First-principles data

ordered Sn₀.₅Ge₀.₅Sb [R3m, rhombohedral], selenium-on-antimony substitution (Se_Sb) (next to 1 Ge and 3 Sn), 25% Se by PBEsol => unit-cell parameter a 4.876 angstrom, unit-cell edge length c 17.43 angstrom, average of the 4 shortest interatomic distances from the doping site 2.741 angstrom, relative change in mean atomic volume -4.530 %
ordered In₀.₅Al₀.₂₅Ga₀.₂₅Sb [Pm, monoclinic] by LDA (remark: doubtful) => VRH shear modulus G 25.05 GPa, polycrystalline Young's modulus (Hill) 64.16 GPa, νH 0.281, Vickers hardness predicted by an empirical model 3.782 GPa, aggregate compressional wave velocity VP 3.871 km/s, shear sound speed (polycrystalline) 2.137 km/s
FeCoSeTe [Pmm2, orthorhombic], 2D sheet, 1 layer by rev-vdW-DF2 (remark: doubtful) => work function φ 4.0 eV
Ba₂SnO₄ [I4/mmm, tetragonal], germanium-on-tin substitution (Ge_Sn), 1 in 5 by PBE => substitution energy 0.3 eV
ordered Sn₀.₅Ge₀.₂₅Si₀.₂₅ (112̄0) surface [R3m, rhombohedral], 4.3 Å film, hydrogen-capped by PET-OMAD-S (machine-learned potential) => surface energy γ relative to the bulk crystal and gas-phase H₂ 0.341 J/m2
Ni₂In₃, (0001) thin film, about 11 Å thick, with Al for the outermost In by PBEsol (remark: doubtful) => D(E) averaged from about 0.2 eV below to about 0.2 eV above EF 0.377 states/eV per atom
NaCrSe₂ (112̄0) surface [R3̄m, rhombohedral], 3.7 Å film by PBEsol => work function φ 4.0 eV
LaRu4P12 [Im-3], Co substituting for Ru, 1 in 8 by r2SCAN => unit-cell parameter a 8.048 angstrom, average of the 6 shortest interatomic distances from the doping site 2.298 angstrom, relative change in mean atomic volume -1.142 %
Sr₂VO₄, (001) thin film, about 13 Å thick, with Pb for the outermost Sr by r2SCAN => work function φ 3.0 eV
PtCu4 [Immm], (001) surface, 13.2 Å film by r2SCAN (remark: doubtful: it includes the strain energy of another functional's geometry) => specific surface energy 1.9 J/m2
WMo [Cmme], (110) surface, 5.1 Å film by LDA => work function φ 4.7 eV
Ga₂Ge₂O₇ (001) surface [C2/c, monoclinic], 9.3 Å film by SCAN => CBM depth below vacuum 4.5 eV
HfZrTiSnS₈, 2D sheet by vdW-DF-C09 => CBM depth below vacuum 5.6 eV
PbF2 [P41212], (001) surface, 6.0 Å film by SevenNet-0 (machine-learned potential) (remark: doubtful) => specific surface energy 0.3 J/m2
TaWMo [I4mm, tetragonal] by PET-OMAD-S (machine-learned potential) => atomic volume 16 Å^3/atom
CuAg₇O₄ [R3̄m, rhombohedral], neutral antisite copper on the silver sublattice (Cu_Ag) (site 3 of 3), 24-atom cell, from the pure elements by PBE+D3(BJ) (remark: doubtful: it includes the strain energy of another functional's geometry) => defect formation enthalpy ΔHf -0.5 eV
HgSnNP [P3m1, trigonal] by PBE => atomic volume 22 Å^3/atom
Ag₃Zn [C2/m, monoclinic] by LDA => D(E) averaged from about 0.2 eV below to about 0.2 eV above EF 0.246 states/eV per atom, average Fermi velocity 11.95 10⁵ m/s
In₂Bi [P6₃/mmc, hexagonal] by PBE => atomic volume 29 Å^3/atom
ordered Zr₀.₅Ti₀.₅O₂ (100) surface [Pmn2₁, orthorhombic], 5.8 Å film by MACE-MPA-0+D3(BJ) (machine-learned potential) => specific surface energy 0.5 J/m2
1T-TiSe₂, 2D sheet, 1 layer by PBE+D3(BJ) => average nearest-neighbour interatomic distance 2.549 angstrom, thickness d from the bottommost to the topmost atom 3.137 angstrom, unit-cell parameter a 3.480 angstrom
ordered In₀.₅Ga₀.₁Al₀.₄Sb [Pm, monoclinic] by PBEsol (remark: doubtful: the gap is so narrow that the bands may be inverted) => hole effective mass mh* harmonically averaged over directions 0.051 m_0
ordered Sn₀.₅Ge₀.₅Se₀.₅Te₀.₅ [Pm, monoclinic] by HSE06@PBE => theoretical band-gap energy 0.9 eV
Hg2SeTe [Pmc21], (010) surface, 7.7 Å film by PBE+D4 => E_vac − E_VBM 4.9 eV
HfTaNb₂C₄ [Cmmm, orthorhombic] by LDA => D(E) averaged from about 0.4 eV below to about 0.4 eV above EF 0.324 states/eV per atom
AgZn₂InSe₄ [P1, triclinic], neutral missing zinc atom (v_Zn) (site 1 of 2), 32-atom cell, from the pure elements by r2SCAN (remark: doubtful: it includes the strain energy of another functional's geometry) => defect formation enthalpy ΔHf 2.8 eV
trigonal Te (0001) surface, 11.9 Å film by PBE (remark: doubtful: it includes the strain energy of another functional's geometry) => specific surface energy 0.2 J/m2
ordered Sc₀.₆Al₀.₄N [R3̄m, rhombohedral], zinc-on-aluminum substitution (Zn_Al), 25% Zn by PBEsol (remark: doubtful: the moment doesn't fit the electron count, so bands are partly filled on this k-mesh) => net spin magnetisation per cell 0.785 Bohr magnetons, max. atomic spin moment ms 0.265 Bohr magnetons
YSc₂N₃ [P3̄m1, trigonal], carbon-on-nitrogen substitution (C_N) (next to 3 Sc and 3 Y), 1 in 12 by LDA (remark: doubtful: it includes the strain energy of another functional's geometry) => substitution energy 5.0 eV
ThTiB₄ [Cmmm, orthorhombic], carbon-on-boron substitution (C_B) (site 2 of 3), 3.12% C by r2SCAN => unit-cell parameter a 7.561 angstrom, length of lattice vector b 9.694 angstrom, unit-cell edge length c 3.718 angstrom, average of the 3 shortest interatomic distances from the doping site 1.879 angstrom, relative change in mean atomic volume -0.653 %
W₃PdGe₂Si₃ [Fmm2, orthorhombic] by PET-MAD-S 1.6 (machine-learned potential) => E_f 0.1 eV/atom
zincblende MgSe (110) surface [F4̄3m, cubic], 6.3 Å film by PBEsol => CBM depth below vacuum 3.4 eV